Calculated properties

Crystal; Case; Method; Remark; Result
H-terminated Si(100)-(2×1), one H per dimer atom; "etch step (*Si)2SiCl2 + Cl2(g) → (*Si)SiCl3 + *SiCl (Cl2 breaking the Si-Si back bond; once the site has reacted with 1 HCl), lateral cell area of 1.18 nm²"; HSE06-D3(BJ)//r2SCAN+rVV10; not checked against measurements; "initial-state adsorption energy E_ads (negative values indicate binding) -0.27 eV; ΔE_rxn (separated reactants → product) -2.06 eV; energy change of reaction from isolated reactants to product, best site found -2.45 eV"
In-Ga-Zn oxide (amorphous, 5:1:3 metal atomic ratio); "O atom (bonded to 2 In, 1 Ga and 1 Zn; 3.04 Å from the defect) at an O vacancy (charge 0; the missing O was bonded to 2 In and 1 Zn; nearest metals In at 1.4 Å, In at 2.1 Å, Zn at 2.2 Å, In at 3.2 Å and Zn at 3.3 Å)"; r2SCAN; "not checked against measurements; a learned potential made the glass; with the core hole its sign may differ"; "O 1s XPS binding energy shift (initial-state approximation) referenced to the mean of all O sites in the defect-free film 0.63 eV; initial-state ΔBE(O 1s) vs. the same atom without the defect -0.10 eV"
gas-phase reaction SiH(NMe2)3 → SiH(NMe2)2 + NMe2; -; a collision-limit estimate on CCSD(T)//PBE0-D3(BJ); not checked against measurements; "upper-bound log10 k(p→∞) at 200 °C, with k in s⁻¹ -24.3; upper-bound log10 k(p→∞) at 300 °C, with k in s⁻¹ -16.5; upper-bound log10 k(p→∞) at 400 °C, with k in s⁻¹ -11.0"
one Zn atom filling a single Al vacancy 2.1 Å beneath the Al/Ni-terminated (110) facet of NiAl; -; BEEF-vdW on rescaled rev-vdW-DF2 geometries; the same calculation in rev-vdW-DF2 missed its lab check on pure metals; "substitutional formation energy E_form (Zn supplied by solid zinc, Al removed to solid aluminum) 0.89 eV; energy of segregation from the corresponding site 4.2 Å deep to this site (negative if favorable) 0.10 eV"